| formula | symmetry | functional | result |
|---|---|---|---|
| Zr2Fe2Ca3SiO12 | I41/acd, #142 | r2SCAN meta-GGA | min. optical phonon freq. 77 1/cm |
| V3Sr5O13 | P63/m, #176 | r2SCAN meta-GGA | min. optical phonon freq. 30 1/cm |
| double perovskite MoMnBa2O6 | - | r²SCAN+U | min. optical phonon freq. 89 1/cm |
| VMg4O5 | I4/m, #87 | r²SCAN+U | min. optical phonon freq. 272 1/cm |
| Mg2VO3 | Immm | r²SCAN+U | min. optical phonon freq. 271 1/cm |
| warwickite-type MgFeO4B | - | r²SCAN+U | min. optical phonon freq. 101 1/cm |
| InSiSe3 | R-3, #148 | r²SCAN+rVV10 | min. optical phonon freq. 52 1/cm; highest zone-centre vibrational frequency including the LO shift 539 1/cm |
| WY3O7 | Cmcm, #63 | r²SCAN+U | min. optical phonon freq. 13 1/cm |
| VMgO2 | R-3m, #166 | r²SCAN+U | min. optical phonon freq. 266 1/cm |
| W4Gd2O15 | P-1, #2 | r²SCAN+U+rVV10 | min. optical phonon freq. 56 1/cm |
| InSmS3 | Pnma, #62 | r²SCAN+rVV10 | min. optical phonon freq. 45 1/cm; highest zone-centre vibrational frequency including the LO shift 342 1/cm |
| InSe2 | C2/m | r²SCAN+rVV10 | min. optical phonon freq. 29 1/cm; highest zone-centre vibrational frequency including the LO shift 264 1/cm |
| VBa2O4 | P21/c, #14 | r²SCAN+U | min. optical phonon freq. 55 1/cm |
| CrInCdS4 | Imma, #74 | r2SCAN meta-GGA | min. optical phonon freq. 65 1/cm |
| AlSr3N3 | P63/m, #176 | r2SCAN meta-GGA | min. optical phonon freq. 100 1/cm; width of the range with a negative dielectric constant within the 770–1250 cm⁻¹ window 0 1/cm |
| MoV3O6 | R3, #146 | r²SCAN+U | min. optical phonon freq. 205 1/cm |
| ordered Bi2Te2.5S0.5 | R-3m, #166 | r²SCAN+rVV10 | min. optical phonon freq. 14 1/cm; highest zone-centre vibrational frequency including the LO shift 222 1/cm |
| Mo2FeTlO8 | Pnma, #62 | r²SCAN+U | min. optical phonon freq. 26 1/cm |
| TiMnCaSrO6 | Pma2, #28 | r²SCAN+U | min. optical phonon freq. -89 1/cm |
| ZnBaF4 | Cmc21, #36 | r²SCAN+rVV10 | min. optical phonon freq. 58 1/cm; highest zone-centre vibrational frequency including the LO shift 510 1/cm; summed width of the hyperbolic frequency windows 361 1/cm; frequency of the softest polar mode 58 1/cm |
| Mo2GdTlO8 | Pbcn, #60 | r²SCAN+U | min. optical phonon freq. 13 1/cm |
| NaV2O4 | Pmmn | r²SCAN+U | min. optical phonon freq. -48 1/cm |
| Cu5Na2Si4O14 | P-1, #2 | r²SCAN+U | min. optical phonon freq. 92 1/cm |
| FeTe6O13 | R-3 | r²SCAN+U | min. optical phonon freq. 34 1/cm |
| ZrVO4 | P2/c | r2SCAN meta-GGA | min. optical phonon freq. 150 1/cm |
| defect chalcopyrite In2ZnSe4 | - | r²SCAN+rVV10 | min. optical phonon freq. 67 1/cm; highest zone-centre vibrational frequency including the LO shift 239 1/cm |
| alpha-MoMnO4 | C2/m, #12 | r²SCAN+U | min. optical phonon freq. 20 1/cm |
| V4BaO9 | P2/c, #13 | r²SCAN+U | min. optical phonon freq. 63 1/cm |
| V2MnAg2O7 | P-421m, #113 | r²SCAN+U | min. optical phonon freq. -15 1/cm |
| calcite-type FeBO3 | R-3c, #167 | r²SCAN+U | min. optical phonon freq. 222 1/cm |
| Mo2LaO6 | P21, #4 | r²SCAN+U | min. optical phonon freq. 69 1/cm |
| β-Si3N4 | P63/m | r2SCAN meta-GGA | min. optical phonon freq. 185 1/cm; width of the range with a negative dielectric constant within the 770–1250 cm⁻¹ window 207.2 1/cm |